When single Sr atom on unsupported 1H-phase MoTe2 monolayer with one Mo atom removed (at the minimum-energy position) is calculated with r2SCAN+rVV10, the atom–sheet distance, measured from the sheet's mid-plane is 0.00 Å, the electrons lost by Sr according to Bader charge analysis is 1.28 e, the atomic moment of strontium by Hirshfeld analysis is 0.07 μB, the M_tot is 2 μB, the shortest Sr-Te distance is 3.04 Å and the shortest Sr-Mo distance is 3.69 Å. We ran r2SCAN+rVV10 on one Zr atom on free-standing monolayer 1H-MoSe2 with one Mo vacancy (where it lands) (remark: this method missed its lab check) and found that its atom–sheet distance, measured from the sheet's mid-plane is 2.79 Å. When a lone Br atom on free-standing monolayer h-BN with a four-atom defect hole consisting of one B site and its three neighbouring sites (at its landing site) is calculated with r2SCAN+rVV10, the distance along the surface normal from the sheet mid-plane is 1.99 Å, the atoms-in-molecules (Bader) charge of the bromine atom is -0.57 e, the magnetic moment of Br inside the projector-augmented-wave sphere is 0.12 μB, the nearest-neighbor distance from guest Br to sheet B is 2.07 Å, the maximal single-atom displacement in the host sheet is 0.49 Å and the net spin magnetisation is 1 μB. When one He atom on free-standing graphene with a divacancy rebuilt as three pentagons and three heptagons (translocation transition state) is calculated with r2SCAN+rVV10, the distance along the surface normal from the sheet mid-plane is 0.00 Å, the lateral separation from the defect centre is 1.81 Å, the atoms-in-molecules (Bader) charge of the helium atom is -0.07 e, the nearest-neighbor distance from guest He to sheet C is 1.66 Å, the pore widening, taken as the average in-plane shift of the nearest atoms away from the guest is 0.07 Å and the maximal single-atom displacement in the host sheet is 0.10 Å.